Within SCAN+rVV10, Fe on the In site (site 2 of 2) in Y9In3N2 (P-3m1, no. 164) (1 out of 6) (remark: doubtful: it includes the strain energy of another functional's geometry) is found to have a substitutional energy of 2.56 eV.

Ag on the Au site (12-fold site) in Sr2Pd5Au5 (Pmmm, no. 47) (1 out of 10) was studied in r2SCAN meta-GGA, where its substitutional energy equals 0.34 eV.

Within r²SCAN+SOC, Ge2SnTe4 (110) (C2/m, no. 12) (slab thickness = 7.7 Å) is found to have a work function Φ of 4.69 eV.

Within r2SCAN meta-GGA, Sc3Au2Al4 (C2/m) is found to have a DOS within ~0.4 eV of EF of 0.529 states/eV per atom.

Within HSE06 hybrid DFT, a neutral O vacancy defect in SrB2NbO6 (R-3, no. 148) (30 atoms/cell) is found to have a DOS within ~0.4 eV of EF of 0.186 states/eV per atom.

Within r²SCAN+D3(BJ)-ATM, the (10-10) surface of YZn2Ga (P63/mmc) (11.1 Å film) is found to have an E_surf of 1.57 J/m².

Within r2SCAN meta-GGA, a neutral lattice vacancy in bcc Na (32 atoms/cell) (remark: doubtful) is found to have an average outward breathing displacement of the defect's nearest neighbours of -0.215 Å.

Vanadium on the Cr site (site 1 of 2) in MoCrC2 (P-3m1, no. 164) (1 out of 8) was studied in MACE-MPA-0 (machine-learned potential), where its substitutional energy equals -0.88 eV.